First-principles data

When a surface Hf atom (bonded to 7 O, and to F of the adsorbate; 2.4 Å below the adsorbate-free surface's top heavy atom) beside intact adsorbed MoF6 on hydroxylated monoclinic HfO$_2$($\bar{1}$11) slab carrying 2.3 terminal OH groups, 2.3 bridging OH groups and 2.3 H$_2$O molecules per square nanometer of surface (0.76 nm⁻² coverage) is calculated with HSE06 ΔSCF on r2SCAN+rVV10 geometries (remark: its lab check passed, but had no case like this; a bond of the surface opens; less sure for a transition metal in a compound), the ΔBE(Hf 4f7/2) vs. the substrate peak is 0.56 eV.